DFT results

## Nb₂PtRh₅ (space group P4/mmm, tetragonal), two widely spaced dopants
DFT (r2SCAN) results
shortest Pt···Pt pair distance d_min: 3.852 Å

## Pd₈PtTe₆ (space group Pm, monoclinic), middle pair
DFT (r2SCAN) results
shortest Pt···Pt pair distance d_min: 3.946 Å

## Ru₈PtRh₃ (space group P1, triclinic), two dopants in close proximity
DFT (r2SCAN) results
shortest Pt···Pt pair distance d_min: 2.708 Å

## PtAu5Sn6Sb6 (space group P1), middle pair
DFT (r2SCAN) results
shortest Pt···Pt pair distance d_min: 4.762 Å

## Pd₉PtAl₄ (space group P1, triclinic), middle pair
DFT (r2SCAN) results
shortest Pt···Pt pair distance d_min: 3.994 Å

## Pt₂Au₁₉Cu₁₄ (space group P1̄, triclinic), middle pair
DFT (r2SCAN) results
shortest Pt···Pt pair distance d_min: 4.131 Å

## Cr₂PtRh₅ (space group P4/mmm, tetragonal), two widely spaced dopants
DFT (r2SCAN) results
shortest Pt···Pt pair distance d_min: 3.801 Å

## Fe8Co2Ni5Pt (space group Fmm2), close pair
DFT (r2SCAN) results
shortest Pt···Pt pair distance d_min: 2.714 Å